Crystal & System & Theory & Remark & Reaction energy of ligand uptake [eV] \\
\hline
fluorinated monoclinic ZrO2(-111), with 18.0 F per nm² & reaction Zr(NMe2)* + F* + Ga(NMe2)3(g) → Zr(NMe2)2* + GaF(NMe2)2(g) at a top Zr atom (originally bonded to already come out onto the surface, 6.4 Å from its site, and has 6 F), in a rebuilt form of the surface, 1.33 nm² cell & rev-vdW-DF2//r2SCAN+rVV10 & not checked against measurements; includes a rearrangement of the surface; the surface has many rebuilt forms, and lower ones may exist; the surface is metastable, as it has a lower form & 0.22 \\